Computed values

* SnPb5SiC [I-4, #82]: PET-OMat-S (machine-learned potential) (remark: doubtful: the cell and its end members may not have kept one structure) energy relative to the composition-weighted average of SnPb5Si2 and SnPb5C2 in their I-4 forms 8.120 meV atom⁻¹